Task: estimate the r2SCAN result for the RbAuBr4(001) surface (P21/c) (17.5 Å film).
Answer: E_vac − E_VBM 6.97 eV

Task: estimate the PBEsol result for the Zn5SeTe4(100) surface (I-4m2) (4.2 Å film).
Answer: E_vac − E_VBM 5.34 eV

Q: What does AM05 give for the Rb3K2AgSb2(11-20) surface (R-3m) (9.1 Å film)?
A: The E_vac − E_VBM is 1.99 eV.

Task: estimate the TM result for the (100) surface of Pb3Sn2SeTe4 (Imm2) (8.9 Å film).
Answer: E_vac − E_VBM 4.43 eV

Task: estimate the PBEsol result for Y substituting for Sc in a sheet of ScSe2 (1 in 12).
Answer: E_vac − E_VBM 5.95 eV

Task: estimate the LDA result for a sheet of RhGaSe3.
Answer: E_vac − E_VBM 5.68 eV

Task: estimate the HSEsol result for the MgHgZn2S4(11-20) surface (R3m) (3.9 Å film).
Answer: E_vac − E_VBM 6.87 eV

Task: estimate the r2SCAN result for the GaAlS3(010) surface (Pnma) (5.3 Å film).
Answer: E_vac − E_VBM 6.67 eV

Task: estimate the PBEsol result for the (11-20) surface of GaAl4N2As3 (R3m) (3.7 Å film) (remark: doubtful: the cells may differ in a second way, such as a distortion that only some of them made, so their differences needn't come from the stated change).
Answer: E_vac − E_VBM 5.46 eV

Q: What does HSE06 give for a sheet of W4MoS6Te4 (remark: doubtful)?
A: The E_vac − E_VBM is 5.20 eV.

Q: What does HSE06 give for the (001) surface of BaLa2SnO6 (P21/c) (8.7 Å film)?
A: The E_vac − E_VBM is 4.66 eV.

Q: What does r2SCAN+rVV10 give for the CoOsF6(11-20) surface (R-3) (7.8 Å film)?
A: The E_vac − E_VBM is 6.69 eV.

Q: What does LDA give for the Cd4ZnSTe4(11-20) surface (R3m) (8.9 Å film)?
A: The E_vac − E_VBM is 5.51 eV.

Task: estimate the LDA result for the Ag2SiS3(100) surface (Cmc21) (5.7 Å film).
Answer: E_vac − E_VBM 5.95 eV

Task: estimate the PBEsol result for the (001) surface of CuZrF6 (C2/m) (4.1 Å film).
Answer: E_vac − E_VBM 8.95 eV

Q: What does r2SCAN give for the ScInAlN3(010) surface (C2/c) (14.0 Å film)?
A: The E_vac − E_VBM is 4.80 eV.

Task: estimate the PBEsol result for the Rb2NiCl5(100) surface (I4mm) (17.6 Å film).
Answer: E_vac − E_VBM 6.24 eV

Task: estimate the r2SCAN result for the (010) surface of Al4PAsSb2 (Cm) (10.4 Å film).
Answer: E_vac − E_VBM 5.38 eV

Q: What does HSE06 give for a sheet of Mn2NiO8 (P-3) (2 layers)?
A: The E_vac − E_VBM is 8.88 eV.

Q: What does HISS give for a sheet of HfSnPtS6 (P312) (4 layers) (remark: doubtful: the cell may not be fully relaxed)?
A: The E_vac − E_VBM is 7.49 eV.

Task: estimate the PBEsol result for the Cu2InAlTe4(100) surface (I-42m) (15.2 Å film).
Answer: E_vac − E_VBM 4.46 eV

Q: What does r2SCAN+rVV10 give for Sb substituting for Se in a sheet of CrSeBr (1 in 12) (remark: doubtful)?
A: The E_vac − E_VBM is 5.95 eV.

Q: What does r2SCAN give for the RbCuTe3(001) surface (C2/c) (3.8 Å film)?
A: The E_vac − E_VBM is 5.03 eV.

Task: estimate the rVV10 result for a sheet of ilmenite-type SnTiO3 (R-3) (1 layer).
Answer: E_vac − E_VBM 5.48 eV

Task: estimate the r2SCAN result for a neutral S vacancy (site 2 of 2) in a sheet of Pt3TeS4Se (36-atom cell) (remark: doubtful).
Answer: E_vac − E_VBM 5.32 eV

Q: What does r2SCAN give for a sheet of MgV2Cl6 (C2/m) (1 layer) (remark: not the ground state)?
A: The E_vac − E_VBM is 5.33 eV.

Q: What does r2SCAN give for the CaTi2WO8(100) surface (C2/m) (10.5 Å film)?
A: The E_vac − E_VBM is 7.00 eV.

Q: What does r2SCAN-L give for the (11-20) surface of LiCaGaF6 (P312) (10.2 Å film)?
A: The E_vac − E_VBM is 8.44 eV.

Q: What does PBEsol give for the (11-20) surface of CdZn3S4 (R3m) (9.6 Å film)?
A: The E_vac − E_VBM is 6.05 eV.

Q: What does PBEsol give for the SrZnO2(100) surface (Pnma) (8.7 Å film)?
A: The E_vac − E_VBM is 5.08 eV.

Q: What does r2SCAN give for the (11-20) surface of AgTlO2 (R-3m) (12.0 Å film)?
A: The E_vac − E_VBM is 5.29 eV.

Task: estimate the PBEsol result for the (100) surface of TlSe-type InGaTe2 (I4/mcm) (12.4 Å film).
Answer: E_vac − E_VBM 4.75 eV